compound & system & method & remark & E$_{vac}$ − E$_{F}$ [eV] & work function change upon surface modification [eV] \\
\hline
rearranged form of bare C54-TiSi2(001), after adsorbing 15.3 Cl per nm² & 1.57 nm² cell & RPBE//r²SCAN+rVV10 & a rebuilt layer, which a real surface needn't reach & 5.48 & 1.18 \\
initially clean Ni(100) after adsorption of 4.2 H atoms per nm² & 0.96 nm² cell & RPBE//r²SCAN+rVV10 & a rebuilt layer, which a real surface needn't reach; its electronic state is in doubt; r2SCAN+rVV10 missed its lab check on level shifts & 4.77 & 0.00 \\